Crystal  Case  Functional  Remark  Result
SiF3I(ads) → SiF2I(ads) + F(ads) on Si-terminated NbSi2(10-12)  -  rev-vdW-DF2  not checked against measurements  reaction energy for separately adsorbed reactants and products -0.72 eV
H-covered Si(001)-2×1, with its top three layers of Ge  reaction H* + H* → H2(g) (recombinative desorption; both atoms leave one Ge atom) with both atoms from the first of two neighbouring top atoms that aren't dimerised (GeH-H and GeH-H), in-plane supercell area 2.36 nm²  ωB97M-V//r2SCAN+rVV10  not checked against measurements  energy of reaction to the separated products 1.04 eV; reaction energy to the adsorbed products, before desorption 1.21 eV
reaction SiCl* + H* → HCl* + Si* on Si-terminated C49-TiSi2(021) (axes a < c < b)  -  optB88-vdW//rev-vdW-DF2  not checked against measurements  reaction energy for separately adsorbed reactants and products 1.40 eV
elementary step SiBr2N(CH3)2* + * → N(CH3)2* + SiBr2* on Si-terminated Mo3Si(110)  -  optB88-vdW//rev-vdW-DF2  not checked against measurements  reaction energy for separately adsorbed reactants and products 0.31 eV
the reaction HCN* → CN* + H* on Ru(0001)  -  optB88-vdW//rev-vdW-DF2  not checked against measurements  reaction energy for separately adsorbed reactants and products -0.11 eV
Ti(CH3)(NH2)Cl3* dissociation into Ti(NH2)Cl3* and CH3* on the N/Ti-terminated TiN(100) surface  -  RPBE//rev-vdW-DF2  this method puts whole depositions too far uphill  reaction energy for separately adsorbed reactants and products -0.43 eV
non-crystalline Al2O3 with 7.2 surface OH groups per square nanometer  reaction O-H* + Mo(PhEt)2 → O-Mo(PhEt)(PhEt·H)* (Mo(PhEt)2 = bis(ethylbenzene)molybdenum), in-plane cell area 2.22 nm²  rev-vdW-DF2//r2SCAN+rVV10  not checked against measurements; one patch of a glass that a learned potential made; other bonds change too; the slab has a lower form  energy of the adsorbed products relative to the separated reactants, with surface annealing -0.82 eV
amorphous SiO2 with 4.1 OH per nm²  reaction O-H* + O-Hf(MeCp)2(OMe)* → (O)2Hf(MeCp)2* + MeOH (later ligand exchange; following O-H* + Hf(MeCp)2Me(OMe) → O-Hf(MeCp)2(OMe)* + CH4; the grafted Hf is bonded to one O of the surface), 1.45 nm² cell  ωB97M-V//r2SCAN+rVV10  not checked against measurements; one patch of a glass that a learned potential made  energy of reaction to the separated products 0.98 eV; energy of reaction to the separated products, best of the sites examined 0.61 eV; reaction energy to the adsorbed products, before desorption 0.53 eV; E_des of the gaseous product 0.45 eV
hybrid organosilica glass (SiCOH) with CH2 substituted for one in four bridging oxygens (simulation cell Si32C16O48H32)  reaction Si-O + HCl → Si-Cl + H-O of one molecule with one Si-O bond, one representative site, d(Si–O) = 1.62 Å, ∠Si–O–Si = 144°, attacked Si bound to 4 O, leaving O to 2 Si  r2SCAN+rVV10  this method missed its lab check on reaction energies; the glass is a bond-switching model; the attacked bond doesn't fully break  overall reaction energy from the free gas molecule and guest-free glass to the product (negative if downhill) 0.78 eV
cyclo[C(CHC)CCHCHCH](ads) + O(ads) → cyclo[C(CHC)CCCHCH](ads) + OH(ads) on Ir(111)  -  RPBE//rev-vdW-DF2  not checked against measurements  reaction energy for separately adsorbed reactants and products 0.28 eV
Si(111), with one F on each top Si atom  etch step (*Si)SiF3 + *Si-F → *Si + *Si + SiF4(g) (SiF4 leaving, with a neighbour's F; once the site has reacted with 2 F2), 1.15 nm² cell  HSE06-D3(BJ)//r2SCAN+rVV10  not checked against measurements; an adsorbed atom starts beneath the surface  reaction energy to the adsorbed products, before desorption -0.48 eV
reaction MoOCl4* + SiCl3* → MoOCl3* + SiCl4* on Si-terminated hexagonal MoSi2(10-11)  -  RPBE//rev-vdW-DF2  this method puts whole depositions too far uphill  reaction energy for separately adsorbed reactants and products -0.45 eV
the reaction CH2OH* → HCHO* + H* on Co(0001)  -  rev-vdW-DF2  not checked against measurements  reaction energy for separately adsorbed reactants and products -0.50 eV
amorphous Si3N4 with 4.3 NH2 and 4.3 NH per nm²  reaction N-H* + Ru(tmm)(CO)3 → N-Ru(CO)3(tmm·H)* (Ru(tmm)(CO)3 = tricarbonyl(trimethylenemethane)ruthenium) at a full inhibitor layer of butanoic acid (bound by nPrCOOH + NH2* → C4H7O2* + NH3; 4.3 per nm²), less one molecule per cell,, 1.16 nm² cell  rev-vdW-DF2//r2SCAN+rVV10  not checked against measurements; its edge-sharing tetrahedra may be unusually reactive; one patch of a glass that a learned potential made; the slab has a lower form  ΔE, separated reactants → adsorbed products 1.57 eV
hydroxylated monoclinic-phase ZrO2 (-111), bridging OH site density 4.5 per nm²  reaction O-H* + O-Zr(C5H5)(NMe2)2* → (O)2Zr(C5H5)(NMe2)* + HNMe2 (later ligand exchange; following O-H* + ZrCp(NMe2)3 → O-Zr(C5H5)(NMe2)2* + HNMe2; the grafted Zr is bonded to two O of the surface), in-plane supercell area 1.33 nm²  HSE06-D3(BJ)//r2SCAN+rVV10  not checked against measurements; may be largely strain  energy of reaction to the separated products 0.62 eV; reaction energy to the adsorbed products, before desorption 0.11 eV; E_des of the gaseous product 0.50 eV
amorphous TiO2 with 4.1 OH per nm²  reaction MoF6 → MoF5* + F*, 1.46 nm² cell  ωB97M-V//r2SCAN+rVV10  not checked against measurements; one patch of a glass that a learned potential made  energy of the adsorbed products relative to the separated reactants, with surface annealing -1.31 eV